| Formula | System | Theory | Remark | Result |
|---|---|---|---|---|
| amorphous HfO$_{2}$ film surface with an areal OH density of 6.7/nm² | reaction Hf(NMe2)4 → HfC8H24N4(H)* (in which the surface's O-H bond parts, with what it took from the surface in brackets; Hf(NMe2)4 = tetrakis(dimethylamido)hafnium) at a full inhibitor layer of 1-hexyne (bound by BuCCH + OH* → C6H9* + H2O; 5.0 per nm²), less one molecule per cell,, supercell area of 1.19 nm² | ωB97M-V//r²SCAN+rVV10 | not checked against measurements; one patch of a glass that a learned potential made | ΔE, separated reactants → adsorbed products -1.34 eV |
| clean (100)-oriented TiN surface | tricarbonyl(trimethylenemethane)ruthenium adsorbed on a full inhibitor layer of imidazole (bound by imidazole → C3H3N2* + ½ H2; 3.9 per nm²), less one molecule per cell,, lateral cell area 1.78 nm², under 10 Pa of gas | transition-state theory on rev-vdW-DF2//r²SCAN+rVV10 | not checked against measurements; with estimated vibrations | log10 of the equilibrium fractional coverage of the molecular (non-dissociated) precursor state at 250 °C, ignoring its reactions -5.1 |
| amorphous Si3N4 with 4.3 NH2 and 4.3 NH per nm² | tricarbonyl(trimethylenemethane)ruthenium adsorbed on a full inhibitor layer of 1,2-ethanedithiol (bound by ethanedithiol + NH2* → C2H5S2* + NH3; 3.4 per nm²), 1.16 nm² cell, gas at 10 Pa | transition-state theory on ωB97M-V//r²SCAN+rVV10 | not checked against measurements; one patch of a glass that a learned potential made; the reference layer relaxed to a lower form; the slab has a lower form; with estimated vibrations | log10 of the equilibrium fractional coverage of the molecular (non-dissociated) precursor state at 250 °C, ignoring its reactions -8.6 |
| amorphous SiO$_{2}$ film surface with an areal OH density of 4.1/nm² | reaction O-[C3H9Si]* + CoCp(CO)2 → O-Co(CO)2* + [C3H9Si]C5H5 (CoCp(CO)2 = dicarbonyl(cyclopentadienyl)cobalt) at a full inhibitor layer of (dimethylamino)trimethylsilane (bound by SiMe3(NMe2) + H* → SiC3H9* + C2H7N; 2.8 per nm²), less one molecule per cell,, lateral cell area 1.45 nm², under 10 Pa of gas | transition-state theory on ωB97M-V//r²SCAN+rVV10 | not checked against measurements; from a constrained structure, not a true saddle; one patch of a glass that a learned potential made; the slab has a lower form; with estimated vibrations | log10(k/s⁻¹) from the adsorbed state at 250 °C -26.7 |
| bare (111) face of copper | reaction Ru(EtCp)2 → Ru(EtCp)* + EtCp* (Ru(EtCp)2 = bis(ethylcyclopentadienyl)ruthenium) at a full inhibitor layer of butanoic acid (bound by nPrCOOH → C4H7O2* + ½ H2; 6.1 per nm²), less one molecule per cell,, lateral cell area 1.48 nm², under 10 Pa of gas | transition-state theory on optB88-vdW//r²SCAN+rVV10 | not checked against measurements; a surface atom is drawn up, over an unknown barrier; from a constrained structure, not a true saddle; the inhibitors move aside, over an unknown barrier; with estimated vibrations | log10(k/s⁻¹) from the adsorbed state at 250 °C -25.9 |
| bare (110) face of tungsten | reaction Si(OH)(OtBu)3 → Si(OH)(OtBu)2* + OtBu* (Si(OH)(OtBu)3 = tris(tert-butoxy)(hydroxy)silane) at a full inhibitor layer of butanethiol (bound by BuSH → C4H9S* + ½ H2; 6.1 per nm²), supercell area of 1.48 nm² | r²SCAN+rVV10 | not checked against measurements; a surface atom is drawn up, over an unknown barrier; from a constrained structure, not a true saddle | transition-state energy relative to the separated reactants 12.63 eV; E$_{TS}$ − E$_{IS}$, with the adsorbed state as initial state (IS) 13.27 eV; ΔE‡ shift of the TS level by the inhibitor (inhibited − uninhibited, best site on each) 14.50 eV |
| bare (0001) face of ruthenium | RuO4 adsorbed on a full inhibitor layer of 1-hexyne (bound by BuCCH → C6H9* + ½ H2; 6.3 per nm²), supercell area of 1.57 nm² | rev-vdW-DF2//r²SCAN+rVV10 | not checked against measurements; the adsorbed precursor is ionized, so this holds only at about one per cell | non-dissociative adsorption energy (negative if bound) -0.70 eV |
| wurtzite CoO(0001) with 5.7 bridging OH per nm² (a model of cobalt's native oxide) | bis(ethylcyclopentadienyl)ruthenium adsorbed on a full inhibitor layer of (dimethylamino)trimethylsilane (bound by SiMe3(NMe2) + H* → SiC3H9* + C2H7N; 2.8 per nm²), 1.40 nm² cell | r²SCAN+rVV10 | - | d(H_mol···C_inh), shortest 2.65 Å; Δz of the precursor's Ru from the undisturbed layer's top heavy atom, positive above it 4.2 Å; Bader charge of the adsorbate -0.01 e |
| AlN(0001), with NH2 on three in four of the top Al atoms and NH3 on the rest, carrying the product of N-H* + Ru(cymene)(chd) → N-Ru(cymene)(chd·H)* | reaction Ru(cymene)(chd·H)* + H2 → RuH(cymene)* + chd·H2, supercell area of 1.00 nm² | r²SCAN+rVV10 | the polar slab has an unscreened field; the precursor's own reaction is doubtful | bond distance of the new Ru-H bond in the final state 1.60 Å |
| amorphous Al$_{2}$O$_{3}$ carrying chemisorbed O-Mo(PhEt)(PhEt·H)* (from Mo(PhEt)2 + O-H*, H added to one PhEt), 7.2 OH per nm² | H2 adsorbed, supercell area of 2.22 nm² | transition-state theory on r²SCAN+rVV10 | not checked against measurements; one patch of a glass that a learned potential made; the slab has a lower form | log10 of the attempt frequency for molecular desorption in s⁻¹ at 250 °C 12.4; log10 of the molecular desorption rate constant in s⁻¹ at 150 °C 12.8; log10 of the molecular desorption rate constant in s⁻¹ at 250 °C 12.8; log10 of the molecular desorption rate constant in s⁻¹ at 350 °C 12.7; log10 of the molecular desorption rate constant in s⁻¹ at 450 °C 12.6 |
| bare (110) face of molybdenum | MoO2Cl2 adsorbed on a full inhibitor layer of benzaldehyde (bound by benzaldehyde → C7H5O* + ½ H2; 2.0 per nm²), supercell area of 1.54 nm² | r²SCAN+rVV10 | - | closest Mo···Mo contact between the adsorbed molecule and the surface 2.86 Å |
| Si(100)-(2×1), with one H on each dimer atom | reaction Si-H* + MoO2Cl2 → Si-(MoO2Cl2·H)*, 1.18 nm² cell, gas at 10 Pa | transition-state theory on optB88-vdW//r²SCAN+rVV10 | r2SCAN+rVV10 missed its lab check on sticking probabilities; a lower, reacted state exists; the product can fall back, so it assumes a further step that takes 1 s; with estimated vibrations | log10 of the net turnover frequency in s⁻¹ at 150 °C, neglecting competing reactions -6.3; log10 of the net turnover frequency in s⁻¹ at 250 °C, neglecting competing reactions -7.7; log10 of the net turnover frequency in s⁻¹ at 350 °C, neglecting competing reactions -8.7; log10 of the net turnover frequency in s⁻¹ at 450 °C, neglecting competing reactions -9.3 |
| bare (111) face of platinum | reaction Ru(tmm)(CO)3 → Ru(tmm)(CO)2* + CO* (Ru(tmm)(CO)3 = tricarbonyl(trimethylenemethane)ruthenium) at a full inhibitor layer of butylphosphonic acid (bound by BuPO3H2 → PC4H10O3* + ½ H2; 4.8 per nm²), less one molecule per cell,, lateral cell area 1.67 nm², under 10 Pa of gas | transition-state theory on optB88-vdW//r²SCAN+rVV10 | not checked against measurements; from a constrained structure, not a true saddle; the reference layer relaxed to a lower form; the top may be a constrained point on the way into the layer; with estimated vibrations | log10(k/s⁻¹) from the adsorbed state at 250 °C -9.2 |
| amorphous MoO3 with 4.1 OH per nm² (a model of molybdenum's native oxide) | reaction MoCl5 → MoCl4* + Cl* at a full inhibitor layer of bis(dimethylamino)dimethylsilane (bound by SiMe2(NMe2)2 + H* → SiC4H12N* + C2H7N; 2.0 per nm²), 1.46 nm² cell | HSE06-D3(BJ)//r²SCAN+rVV10 | not checked against measurements; an unconfirmed saddle; its electronic state is in doubt; one patch of a glass that a learned potential made | transition-state energy relative to the separated reactants -0.46 eV; ΔE‡ shift of the TS level by the inhibitor (inhibited − uninhibited, best site on each) -0.03 eV |